DFT results

We ran r2SCAN on the (10-17) surface of rhombohedral Zr$_{3}$Co$_{8}$Al (space group R3m, #160) and found that its surface energy per unit area is 2.34 J/m^2.
When the (0 0 1) surface of orthorhombic BiMg$_{2}$O$_{4}$ (space group P222$_{1}$, #17) is calculated with r2SCAN (remark: may be polar), the surface energy per unit area is 0.73 J/m^2.